Computed values

Formula	Symmetry	Method	Result
Fe₃VO₆	Cm	r²SCAN+U+rVV10	calculated density 4.76 g/cc; energy relative to the most stable decomposition products 60 meV/atom
Ca₇La₂Os	P2₁/m	r²SCAN	calculated density 3.04 g/cc; energy relative to the most stable decomposition products 31 meV/atom; atomization energy per atom 3.08 eV per atom
CeIrPtB2	Fdd2	GGA-PBE	maximum on-site magnetic moment 0.65 μ_B; Js 0.11 T; absolute value of the spin polarization at EF 18 %; energy change from FM to the most stable non-FM ordering 0.0 meV per magnetic atom
KClO4	I-42m	GGA-PBE	net magnetization 0.0 Bohr magnetons per atom